Compound & Symmetry & Case & Method & Remark & Result \\
\hline
amorphous In2O3 & - & O atom (of a hydroxyl; neighbours In at 2.18 Å (which has 6 O), In at 2.18 Å (5 O), In at 2.57 Å (6 O); H at 0.970 Å; 0.97 Å from the defect) at interstitial H (charge +1; as a hydroxyl; nearest metals In at 2.6 Å, In at 2.6 Å, In at 2.8 Å, In at 2.8 Å and In at 3.5 Å) & LAK ΔSCF on r2SCAN geometries & a learned potential made the glass; without the cell's charged background, about 0.2 eV higher per unit of positive charge & O 1s core-level shift (CLS) from the mean O binding energy in the pristine film 2.54 eV \\
a-InGaZnO4 obtained at a quenching rate of 270 K ps⁻¹ & - & O atom (neighbours Ga at 1.89 Å (which has 4 O), Ga at 1.97 Å (4 O), In at 2.16 Å (4 O); 2.27 Å from the defect) at an O vacancy (charge +2; the missing O was bonded to 2 In and 1 Ga; nearest metals Ga at 2.1 Å, In at 2.4 Å, In at 2.8 Å, Ga at 3.5 Å and In at 3.8 Å) & r2SCAN ΔSCF & not checked against measurements; a learned potential made the glass; includes a lasting rearrangement of the glass; without the cell's charged background, about 0.2 eV higher per unit of positive charge & O 1s core-level shift (CLS) from the mean O binding energy in the pristine film 1.09 eV \\
wurtzite ZnO & P63mc & Se on O's site, charge 0, atom: O with 4 Zn at 1.98 to 1.99 Å, 5.2 Å from the defect & PBEsol ΔSCF on r2SCAN geometries & such values missed their lab check & O 1s core-electron binding energy shift (ΔCEBE) relative to the pristine lattice 0.02 eV \\
amorphous In-Ga-Zn-O (In:Ga:Zn = 2:1:3) & - & O atom (neighbours Ga at 1.79 Å (which has 4 O), In at 2.15 Å (6 O), In at 2.16 Å (6 O); 3.67 Å from the defect) at an O vacancy (charge 0; the missing O was bonded to 1 In and 2 Zn; nearest metals In at 1.2 Å, Zn at 2.3 Å, Zn at 2.4 Å, In at 3.0 Å and Zn at 3.1 Å) & HSE06 ΔSCF on r2SCAN geometries & not checked against measurements; a learned potential made the glass; includes a lasting rearrangement of the glass & O 1s core-level shift (CLS) from the mean O binding energy in the pristine film 0.02 eV \\
HfO2 on GaAs(110) & - & O atom (bonded to 1 Ga at 1.82 Å and 1 Hf at 1.89 Å with an angle of 149°; at the interface) in a stack & PBEsol ΔSCF on HSE06 geometries & atoms' shifts narrowly missed their lab check; one small model of the interface & EB − ⟨EB⟩ for O 1s (average taken inside the amorphous HfO2) -1.34 eV; initial-state O 1s core-level shift with respect to the average line position inside the a-HfO2 -1.00 eV; O 1s final-state shift vs. the mean BE inside the a-HfO2 layer -0.34 eV \\
amorphous In-Ga-Zn oxide (In:Ga:Zn = 5:1:6) & - & O atom (neighbours Ga at 1.91 Å (which has 4 O), Zn at 2.01 Å (4 O), In at 2.26 Å (5 O), In at 2.28 Å (5 O); 2.14 Å from the defect) at an O vacancy (charge +2; the missing O was bonded to 1 In, 1 Ga and 2 Zn; nearest metals Zn at 2.0 Å, Ga at 2.1 Å, In at 2.3 Å, Zn at 2.8 Å and Zn at 3.0 Å) & LAK ΔSCF on r2SCAN geometries & not checked against measurements; a learned potential made the glass; without the cell's charged background, about 0.2 eV higher per unit of positive charge & O 1s core-level shift (CLS) from the mean O binding energy in the pristine film 1.35 eV \\
amorphous In-Ga-Zn-O (In:Ga:Zn = 3:2:1) & - & O atom (neighbours In at 2.06 Å (which has 6 O), In at 2.12 Å (5 O), In at 2.13 Å (6 O), In at 2.18 Å (6 O)), defect-free, quenched sample 1 & HSE06 ΔSCF on r2SCAN geometries & not checked against measurements; a learned potential made the glass & O 1s core-level shift (CLS) from the mean O binding energy in the pristine film -0.37 eV \\
amorphous In-Ga-Zn-O (In:Ga:Zn = 1:1:4) & - & O atom (neighbours Zn at 1.94 Å (which has 4 O), Zn at 2.07 Å (4 O), Zn at 2.10 Å (4 O), In at 2.18 Å (4 O); 1.91 Å from the defect) at an O vacancy holding one H (charge -1; as H on metal; the missing O was bonded to 4 Zn; nearest metals Zn at 1.9 Å, Zn at 2.1 Å, Zn at 2.1 Å, Zn at 2.8 Å and Zn at 3.0 Å) & r2SCAN ΔSCF & not checked against measurements; a learned potential made the glass; it may ionize in a larger cell; metals trap two of the electrons, and in HSE06 such forms are almost never as stable as charge +1; without the cell's charged background, about 0.2 eV higher per unit of positive charge & O 1s core-level shift (CLS) from the mean O binding energy in the pristine film -0.89 eV \\
all-amorphous SiO2-on-InGaZnO4 stack & - & O atom (bonded to 1 H at 0.97 Å, 1 Zn at 2.21 Å and 2 In at 2.25 to 2.27 Å; bonded to the added H; 1.8 Å into the amorphous InGaZnO4 from the interface) at an O vacancy with added H (charge +2; spin moment 1 μB; 1.4 Å into the amorphous InGaZnO4 from the interface) in a stack & r2SCAN ΔSCF on HSE06 geometries & atoms' shifts narrowly missed their lab check; one small model of the interface; the mean of any spin-split line; includes a wider rearrangement of the stack; atoms move off their sites; the passivant doesn't stay bonded at the defect & EB(O 1s, with defect) − EB(O 1s, same atom without defect) 2.21 eV \\
molybdenite (MoS2) & P63/mmc, no. 194 & substitutional chlorine impurity at the sulfur site neighboring a substitutional oxygen impurity at the sulfur site (ClS–OS), 2H polytype, at the measured lattice, charge +1, atom: O with 3 Mo at 2.05 Å, part of the defect & PBEsol ΔSCF on r2SCAN geometries & such values missed their lab check & O 1s XPS chemical shift vs. O on the S site (q = 0) 0.56 eV \\
bare Si(100), with buckled dimers (p(2×2)) & - & O atom (bonded to S, and to Si of the surface) of intact adsorbed SOCl2, coverage 0.85 per nm² & r2SCAN ΔSCF on r2SCAN+rVV10 geometries & not checked against measurements; at best metastable, as a reacted form is lower; a bond of the surface opens; less sure, as electrons probably drifted into a level that the hole pulls down & O 1s core-level shift with respect to S-bound O in gaseous SOCl2 -1.89 eV; screening contribution to the O 1s binding energy shift with respect to O bound to S in gaseous SOCl2 -2.45 eV \\
SiO2/Si(001) (model 3) & - & O atom (bonded to 2 Si at 1.60 Å with an angle of 163°; 5.5 Å from the defect's centre; 3.6 Å into the amorphous SiO2 from the interface) at interstitial H (charge +1; 4.8 Å into the amorphous SiO2 from the interface) in a stack & HSE06 ΔSCF & atoms' shifts narrowly missed their lab check; one small model of the interface & O 1s chemical shift from the average binding energy in the bulk-like region of the amorphous SiO2 in the absence of the defect 0.54 eV \\